fluorinated (001)-oriented m-HfO2 slab with 7.6 bridge-bonded F atoms per nm², surface Hf atom (bonded to 4 O, 2 F and H; 1.1 Å below the adsorbate-free surface's top heavy atom) beside intact adsorbed Si2H6, coverage 0.95 × 10¹⁴ cm⁻² by PBEsol ΔSCF on r2SCAN+rVV10 geometries (remark: its lab check passed, but had no case like this; one of several forms of this termination; the surface is metastable, as it has a lower form; less sure for a transition metal in a compound) → core-level Hf 4f7/2 binding-energy shift (relative to the substrate's own line) 0.09 eV